DFT results

Within LDA, Sc4CoPd2Zn (R-3m) is found to have an electronic density of states near the Fermi level (within about 0.2 eV) of 0.655 states/eV per atom.